Calculated properties

Q: What does r2SCAN+rVV10 give for the reaction O-H* + Hf(NO3)4 → O-Hf(NO3)3* + HNO3 at a full inhibitor layer of butanethiol (bound by BuSH + OH* → C4H9S* + H2O; 3.3 per nm²), less one molecule per cell, on a-HfO₂ with a surface OH coverage of 6.7 per nm² (lateral cell area: 1.19 nm²) (remark: an unconfirmed saddle; one patch of a glass that a learned potential made)?
A: The shorter reacting H-O distance at the transition state is 0.98 angstrom, the longer reacting H-O distance at the transition state is 1.96 angstrom, the shortest of the 3 reacting Hf–O distances at the transition state is 2.10 angstrom and the longest reacting Hf–O distance at the TS (of 3) is 2.90 angstrom.

Q: What does r2SCAN+rVV10 give for the reaction Ru(EtCp)2 → C14H17Ru* + H* (by C-H scission, and then H2O leaves to the gas; Ru(EtCp)2 = bis(ethylcyclopentadienyl)ruthenium) at a full inhibitor layer of pyridine (bound by pyridine → pyridine*; 1.9 per nm²) on disordered RuO2 layer on Ru(0001), with 3.8 OH per nm² (a model of ruthenium's native oxide) (1.57 nm² cell) (remark: one patch of a glass that a learned potential made; the reference layer relaxed to a lower form)?
A: The d(H–O) of the reacting pair at the TS is 1.35 angstrom, the d(C–H) of the reacting pair at the TS is 1.28 angstrom and the d(C–Ru) of the reacting pair at the TS is 2.43 angstrom.

Task: estimate the r2SCAN+rVV10 result for the reaction Ru(tmm)(CO)3 → C7H5O3Ru* + H* (by C-H scission, and then H2O leaves to the gas; Ru(tmm)(CO)3 = tricarbonyl(trimethylenemethane)ruthenium) at a full inhibitor layer of (dimethylamino)trimethylsilane (bound by SiMe3(NMe2) + H* → SiC3H9* + C2H7N; 2.8 per nm²), less one molecule per cell, on wurtzite CoO(0001) with 5.7 bridging OH per nm² (a model of native cobalt oxide) (lateral cell area: 1.40 nm²).
Answer: d(H–O) of the reacting pair at the TS 1.22 angstrom, d(C–Co) of the reacting pair at the TS 2.21 angstrom, d(C–H) of the reacting pair at the TS 1.43 angstrom and d(O–Co) of the reacting pair at the TS 2.71 angstrom